[PET-OMat-S (machine-learned potential)] PtNi5Al6 [Cmmm], neutral C interstitial, 36-atom cell, from the pure elements: defect formation enthalpy ΔHf = 2.54 eV
[DFT-LDA] GeI2 [P-3m1], sheet, 2 layers: cleavage energy = 0.14 J m-2
[r²SCAN] delafossite copper gallium oxide [No. 166]: a-axis length = 2.966 angstrom, unit cell dimension c = 17.15 angstrom; vs measured: a = 2.98, c = 17.1 Å (delafossite)
[GAM] ScTi₃ [No. 59] (remark: doubtful: it includes the strain energy of another functional's geometry): enthalpy of formation = 0.06 eV atom⁻¹
[PET-OMat-S (machine-learned potential)] Zr₄Pd₂Bi₃Sb₃ [No. 42]: Voigt–Reuss–Hill shear modulus = 27.55 GPa, VRH-averaged elastic modulus E = 75.05 GPa, highest phonon frequency at q = 0 for the cell used in the calculation = 173.4 cm⁻¹, mixing energy relative to Zr₂PdSb₃ and Zr₂PdBi₃ in the P4̄m2 structure = 19.54 meV/atom, polycrystalline Poisson's ratio ν (Hill average) = 0.362, polycrystalline P-wave velocity = 3.735 km/s
[GGA-PBEsol] MnFeCo3Pd3 [C2/m]: magnetic moment = 1.55 Bohr magnetons per atom
[DFT-LDA] TiWSi [Pnma], (100) surface, 10.0 Å film (remark: doubtful: it includes the strain energy of another functional's geometry): γ_surf = 3.50 J m-2
[HSE] ScSnO₂ [No. 166], V_Sn⁰, 28-atom supercell, elemental reference states (remark: doubtful: it includes the strain energy of another functional's geometry): defect formation enthalpy ΔHf = 0.71 eV
[r²SCAN] RuCo3Cu [R3m], (11-20) surface, 6.3 Å film (remark: doubtful: it includes the strain energy of another functional's geometry): γ_surf = 2.30 J m-2
[r²SCAN] CeNiAs [P-6m2], Al substituting for As, 1 in 8 (remark: doubtful: the cells may be in different spin or electronic states, so their differences needn't come from the stated change): DOS near EF (about ±0.4 eV) = 0.908 states/eV per atom, near-EF spin polarization = 58.97 %, net spin magnetisation per cell = 8.332 μB, highest spin magnetic moment among all atomic sites = 0.864 μB
[r²SCAN] SrAuAl [No. 62]: volume per atom = 23.6 Å³/atom
[HSE] Zn5SeTe4 [I-4m2], (100) surface, 8.5 Å film: average nearest-neighbor distance = 2.557 angstrom, extent of the slab's atomic coordinates along the surface normal = 7.096 angstrom, min. internuclear distance = 2.414 angstrom